Simulation summary

## adsorbed atomic silicon on Si-terminated Mo₅Si₃(110), 1.01 nm² cell
rev-vdW-DF2 results
remark: not checked against measurements; lies above a mixture of thinner and denser layers in rev-vdW-DF2
adsorbate formation energy averaged over the layer, 9.9 nm⁻², with chemical potentials set by SiH₄(g) and H₂(g): -0.24 eV